crystal & symmetry & functional & result \\
\hline
indium tungstate & Pbcn, orthorhombic & r2SCAN & electronic permittivity 2.80; lowest optical vibration at Γ 17 cm⁻¹; highest vibration at Γ, with the longitudinal shift 1031 cm⁻¹ \\
SrMn(CO$_3$)$_2$ & P$\bar{3}$1c, trigonal & HSE06, on the structure from r2SCAN+U & electronic permittivity 2.72 \\
ordered Sn$_{0.75}$Ge$_{0.25}$S & R3, rhombohedral & r2SCANh & electronic permittivity 9.21; lowest optical vibration at Γ 35 cm⁻¹; highest vibration at Γ, with the longitudinal shift 312 cm⁻¹ \\
La3ScAl2O9 & P-3c1 & r2SCAN & electronic permittivity 4.52; lowest optical vibration at Γ 13 cm⁻¹; highest vibration at Γ, with the longitudinal shift 758 cm⁻¹; mean frequency of the polar vibrations 165 cm⁻¹ \\